First-principles data

## In2Al3P4Sb (R3m)
DFT (PBEsol) results
C13: 38.53 GPa
C33: 135.3 GPa
C44: 31.00 GPa
Voigt-Reuss-Hill Poisson ratio ν_VRH: 0.281
hardness (Vickers, empirical estimate): 5.380 GPa
v_L (polycrystal): 5.522 km s⁻¹

## HfZrTiS6 (Cm), sheet, 2 layers
HSE12s results
ionization potential (IP): 6.87 eV

## Ge2SbSe3 (P21/m)
rVV10 results
remark: without LO-TO splitting
top zone-centre optical mode: 238 cm⁻¹

## MoSeTe (#186), sheet, N = 2 layers
vdW-DF3-opt1 results
remark: doubtful
ionization potential (IP): 5.70 eV

## AuPt8 (#139), substitutional palladium impurity at the platinum site (next to 1 Au and 11 Pt), 1 out of 24
r2SCAN meta-GGA results
energy of substitution: -0.13 eV

## ScSbSe (P4/nmm), (110) surface, 10.7 Å film
SCAN+rVV10 results
remark: doubtful: it includes the strain energy of another functional's geometry
E_surf: 0.61 J m⁻²

## In2TaTi3 (#164)
r2SCAN meta-GGA results
N(E) within ~0.2 eV of E_F: 0.707 states/eV per atom

## Mo2Nb2CN3 (#10), (110) surface plane, 12.7 Å slab
WC results
N(E) within ~0.2 eV of E_F: 0.510 states/eV per atom